First-principles data

Task: estimate the HSE06 (relaxed in HSE06) result for a self-trapped-hole peroxide center with net charge +2 in amorphous In-Zn mixed oxide ([In]:[Zn] = 2:1) (on atoms within a few Å of an O site at the top of the valence band, originally bonded to Zn at 1.89 Å, In at 2.05 Å, Zn at 2.10 Å, In at 2.19 Å) (remark: a learned potential made the glass; not checked against measurements, and a related check on crystals missed; one site in one model; includes a lasting rearrangement of the glass).
Answer: correlation energy U -0.69 eV

Task: estimate the HSE06 (relaxed in HSE06) result for N on O's site in amorphous In2O3 (at an O site originally bonded to In at 2.06 Å, In at 2.13 Å, In at 2.21 Å, In at 2.44 Å) (remark: a learned potential made the glass; not checked against measurements, and a related check on crystals missed; one site in one model).
Answer: correlation energy U -0.65 eV

Q: What does DFT-HSE06 give for one N atom replacing one O atom in amorphous Ga-Zn oxide (Ga:Zn atomic ratio 1:1) (at an O site with original bond lengths of 1.84 and 1.89 Å (Ga–O) and 1.91 Å (Zn–O)) (remark: a learned potential made the glass; not checked against measurements, and a related check on crystals missed; a single hole may be bound too weakly; one site in one model)?
A: The correlation energy U is 0.41 eV.

Q: What does DFT-HSE06 give for an interstitial O2 molecule in amorphous In-Ga-Zn oxide (In:Ga:Zn = 1:2:1) (at a site beside a void where it rests at charge 0 as a triplet O2 molecule, with O bonded to Zn at 2.37 Å, and O bonded to no metal) (remark: a learned potential made the glass; not checked against measurements, and a related check on crystals missed; one site in one model; includes a lasting rearrangement of the glass)?
A: The correlation energy U is 0.14 eV.

Q: What does DFT-r2SCAN give for the Si_C defect near the polar-face SiO$_{2}$/4H-SiC interface (interface 2: SiO$_{2}$ on the (000$\bar{1}$) C-polar face of 4H-SiC, site 5.8 Å into the 4H-SiC, 4 Si neighbours) (remark: one site in one model; the same calculation in HSE06 missed its lab check)?
A: The effective correlation energy U (negative for negative-U behavior), charge state +1 is 0.42 eV.

Task: estimate the DFT-r2SCAN result for interstitial O in non-crystalline In-Ga oxide of metal ratio In:Ga = 1:5 (at the position where it settles into a peroxide moiety at charge 0, one O bridging Ga atoms at 1.91 and 2.04 Å, the other bridging Ga atoms at 2.08 and 2.21 Å) (remark: a learned potential made the glass; not checked against measurements, and a related check on crystals missed; a single hole may be bound too weakly; one site in one model; includes a lasting rearrangement of the glass).
Answer: correlation energy U -0.43 eV

Task: estimate the DFT-HSE06 result for interstitial O in amorphous In-Ga-Zn oxide (In:Ga:Zn = 4:1:1) (at a site where it rests at charge 0 as a peroxide ion, with O bonded to In at 2.21 Å, In at 2.24 Å, and O bonded to In at 2.16 Å, In at 2.19 Å, In at 2.36 Å) (remark: a learned potential made the glass; not checked against measurements, and a related check on crystals missed; a single hole may be bound too weakly; one site in one model; includes a lasting rearrangement of the glass).
Answer: correlation energy U -0.80 eV

Q: What does HSE06 (relaxed in HSE06) give for self-trapped holes (a peroxide at charge +2) in amorphous In-Ga-Zn oxide (In:Ga:Zn = 3:1:1) (on atoms within a few Å of an O site at the top of the valence band, originally bonded to Zn at 1.96 Å, In at 1.99 Å, In at 2.23 Å) (remark: a learned potential made the glass; not checked against measurements, and a related check on crystals missed; one site in one model)?
A: The correlation energy U is -0.77 eV.

Q: What does HSE06 (relaxed in HSE06) give for O interstitial in amorphous In-Ga-Zn-O (In:Ga:Zn = 1:4:1) (at a site where it rests at charge 0 as a peroxide ion, with O bonded to In at 2.17 Å, In at 2.23 Å, and O bonded to Ga at 1.93 Å, Ga at 2.02 Å) (remark: a learned potential made the glass; not checked against measurements, and a related check on crystals missed; one site in one model)?
A: The correlation energy U is -0.65 eV.

Q: What does DFT-HSE06 give for an O vacancy close to the interface between SiO$_{2}$ and the underlying Si$_{3}$N$_{4}$ (5.2 Å from interface 2 in a-SiO$_{2}$, coordinated by 2 Si) (remark: one site in one model; not converged with the cell's size; this method missed its lab check)?
A: The effective correlation energy U (negative for negative-U behavior), charge state +1 is -1.41 eV.

Q: What does DFT-HSE06 give for a self-trapped-hole peroxide center with net charge +2 in amorphous Ga-Zn mixed oxide ([Ga]:[Zn] = 5:1) (on atoms within a few Å of an O site at the top of the valence band, originally bonded to Ga at 1.90 Å, Ga at 1.90 Å, Zn at 2.07 Å, Ga at 2.29 Å) (remark: a learned potential made the glass; not checked against measurements, and a related check on crystals missed; a single hole may be bound too weakly; one site in one model)?
A: The correlation energy U is -0.73 eV.

Q: What does DD-PBE0 give for an interstitial O2 molecule in amorphous In-Ga-Zn oxide (In:Ga:Zn = 2:1:1) (at a site beside a void where it rests at charge 0 as a triplet O2 molecule, with O bonded to In at 2.54 Å, In at 2.57 Å, and O bonded to no metal) (remark: a learned potential made the glass; not checked against measurements, and a related check on crystals missed; one site in one model; includes a lasting rearrangement of the glass)?
A: The correlation energy U is 0.20 eV.

Task: estimate the HISS result for interstitial H near the interface of fully strained Si$_{0.5}$Ge$_{0.5}$ on Si(001) (4.1 Å into the Si from interface 1, bonded to 2 Si at charge +1, bonded to 1 Si at charge -1) (remark: one site in one model; the same calculation in HSE06 missed its lab check).
Answer: effective correlation energy U (negative for negative-U behavior), charge state 0 -0.26 eV

Q: What does DD-PBE0 give for N occupying the oxygen site in underdense a-InGaZnO$_{4}$ (ρ = 5.53 g cm⁻³) (fourfold O site in the pristine host, with Ga at 1.90 Å, Zn at 2.02 and 2.12 Å, and In at 2.11 Å) (remark: a learned potential made the glass; not checked against measurements, and a related check on crystals missed; a single hole may be bound too weakly; one site in one model)?
A: The correlation energy U is -0.64 eV.

Task: estimate the HISS result for interstitial-type H defect near the boundary of non-crystalline Al$_{2}$O$_{3}$ on non-crystalline In$_{3}$GaZn$_{2}$O$_{8}$ (depth of 5.8 Å in amorphous Al$_{2}$O$_{3}$ from interface 1, 1 O neighbor(s) in charge state +1, 2 Al neighbor(s) in charge state -1) (remark: one site in one model; its depth differs with its charge; the same calculation in HSE06 missed its lab check).
Answer: effective correlation energy U (negative for negative-U behavior), charge state 0 -3.35 eV

Q: What does HISS give for a-InGaZnO (In:Ga:Zn = 10:1:1) with one O atom replaced by N (on O site, pre-defect bond distances 2.03 Å to Zn and 2.13/2.16/2.37 Å to In) (remark: a learned potential made the glass; not checked against measurements, and a related check on crystals missed; a single hole may be bound too weakly; one site in one model; includes a lasting rearrangement of the glass)?
A: The correlation energy U is -0.07 eV.

Q: What does DFT-HSE06 give for a Ga vacancy near the interface of Al2O3 on GaN(0001) (1.6 Å into the GaN from interface 2 (N-face (000$\bar{1}$) GaN against Al$_{2}$O$_{3}$), site bonded to 4 N) (remark: one site in one model; not converged with the cell's size; this method missed its lab check)?
A: The effective correlation energy U (negative for negative-U behavior), charge state -2 is 0.64 eV.

Q: What does HISS give for N vacancy close to the Si(111)/Si$_{3}$N$_{4}$ interface (2.2 Å from interface 2 in a-Si$_{3}$N$_{4}$, coordinated by 3 Si) (remark: one site in one model; the same calculation in HSE06 missed its lab check)?
A: The effective correlation energy U (negative for negative-U behavior), charge state 0 is -1.55 eV.

Q: What does HISS give for N on O's site in amorphous In-Ga oxide (In:Ga = 2:1) (at an O site originally bonded to Ga at 1.90 Å, In at 2.03 Å, In at 2.18 Å) (remark: a learned potential made the glass; not checked against measurements, and a related check on crystals missed; a single hole may be bound too weakly; one site in one model)?
A: The correlation energy U is 0.51 eV.

Q: What does DFT-HSE06 give for O$_{2}$ as a molecular interstitial in an amorphous oxide with cation composition In:Ga = 1:2 (site adjoining a void, optimized at q = 0 to O$_{2}$ of spin multiplicity 3, one O with a 2.61 Å bond to In, the other with no M–O bond) (remark: a learned potential made the glass; not checked against measurements, and a related check on crystals missed; one site in one model)?
A: The correlation energy U is 0.19 eV.

Task: estimate the DD-PBE0 result for one N atom replacing one O atom in amorphous In-Zn oxide (In:Zn atomic ratio 1:3) (on a fourfold-coordinated O site with Zn (1.96, 1.96, 1.99 Å) and In (2.18 Å) neighbors in the pristine host) (remark: a learned potential made the glass; not checked against measurements, and a related check on crystals missed; a single hole may be bound too weakly; one site in one model; may include the glass's own relaxation).
Answer: correlation energy U 0.26 eV

Task: estimate the DFT-HSE06 result for missing O atom near the interface of amorphous ZrO$_{2}$ with amorphous Al$_{2}$O$_{3}$ (4.2 Å from interface 1 in a-ZrO$_{2}$, coordinated by 3 Zr) (remark: one site in one model; this method missed its lab check).
Answer: effective correlation energy U (negative for negative-U behavior), charge state 0 0.41 eV and effective correlation energy U (negative for negative-U behavior), charge state -1 0.08 eV

Q: What does HISS give for interstitial O in non-crystalline In-Zn oxide of metal ratio In:Zn = 5:1 (site that at defect charge 0 hosts a peroxo group, with three O–In bonds of 2.19, 2.20 and 2.64 Å from one O and two of 2.13 and 2.29 Å from the other) (remark: a learned potential made the glass; not checked against measurements, and a related check on crystals missed; a single hole may be bound too weakly; one site in one model; includes a lasting rearrangement of the glass)?
A: The correlation energy U is -0.90 eV.

Task: estimate the HISS result for self-trapped holes (a peroxide at charge +2) in amorphous Ga-Zn oxide (Ga:Zn = 1:2) (on atoms within a few Å of an O site at the top of the valence band, originally bonded to Zn at 1.81 Å, Zn at 1.89 Å, Zn at 1.89 Å) (remark: a learned potential made the glass; not checked against measurements, and a related check on crystals missed; a single hole may be bound too weakly; one site in one model; includes a lasting rearrangement of the glass; a lower form of another sort isn't counted).
Answer: correlation energy U -1.03 eV

Q: What does DFT-r2SCAN give for H_i in the interfacial region of HfO$_{2}$ on Si(001) (0.9 Å into the Si from interface 1, the upper (001) face of Si against HfO2, bonded to 1 O at charge +1, bonded to 1 Si at charge -1) (remark: one site in one model; its depth differs with its charge; the same calculation in HSE06 missed its lab check)?
A: The effective correlation energy U (negative for negative-U behavior), charge state 0 is -1.59 eV.

Q: What does HISS give for an undercoordinated Si site (one dangling bond, three bonds to Si) near the interface of a nitrided SiO$_{2}$ film with its Si(001) substrate (Si side of interface 1, d = 1.4 Å) (remark: one site in one model; the same calculation in HSE06 failed its lab check)?
A: The effective correlation energy U (negative for negative-U behavior), charge state 0 is 1.13 eV.

Q: What does HISS give for a-InGaZnO (In:Ga:Zn = 3:1:2) with one O atom replaced by N (O site coordinated by two Zn (1.93, 2.22 Å) and two In (2.17, 2.26 Å) in the pristine host) (remark: a learned potential made the glass; not checked against measurements, and a related check on crystals missed; a single hole may be bound too weakly; one site in one model)?
A: The correlation energy U is 0.29 eV.

Q: What does HISS give for missing O atom near the interface of amorphous Al$_{2}$O$_{3}$ with amorphous SiO$_{2}$ (3.1 Å from interface 1 in a-SiO$_{2}$, coordinated by 2 Si) (remark: one site in one model; includes a wider rearrangement of the stack; the same calculation in HSE06 missed its lab check)?
A: The effective correlation energy U (negative for negative-U behavior), charge state +1 is -1.25 eV.

Q: What does DFT-r2SCAN give for interstitial O near the interface of amorphous Al2O3 on amorphous InGa3Zn2O8 (2.9 Å into the amorphous Al2O3 from interface 2, bonded to 4 Al at charge +2, bonded to 3 Al at charge -2) (remark: one site in one model; the same calculation in HSE06 missed its lab check)?
A: The effective correlation energy U (negative for negative-U behavior), charge state 0 is 1.37 eV and the effective correlation energy U (negative for negative-U behavior), charge state -1 is 0.14 eV.

Task: estimate the DD-PBE0 result for a-InGaZnO (In:Ga:Zn = 2:1:2) with one O atom replaced by N (on O site, pre-defect bond distances 1.82 Å to Ga and 2.17/2.27/2.31 Å to In) (remark: a learned potential made the glass; not checked against measurements, and a related check on crystals missed; a single hole may be bound too weakly; one site in one model).
Answer: correlation energy U -0.38 eV

Q: What does DD-PBE0 give for O$_{2}$ as a molecular interstitial in an amorphous oxide with cation composition In:Ga = 1:1 (mean of void-adjacent sites) (remark: a learned potential made the glass; not checked against measurements, and a related check on crystals missed)?
A: The correlation energy U is 0.23 eV.

Task: estimate the HISS result for an O vacancy near the interface of orthorhombic Hf0.5Zr0.5O2(100) on amorphous SiO2 (4.4 Å into the amorphous SiO2 from interface 1, at a site bonded to 2 Si) (remark: one site in one model; not converged with the cell's size; the same calculation in HSE06 missed its lab check).
Answer: effective correlation energy U (negative for negative-U behavior), charge state +1 0.10 eV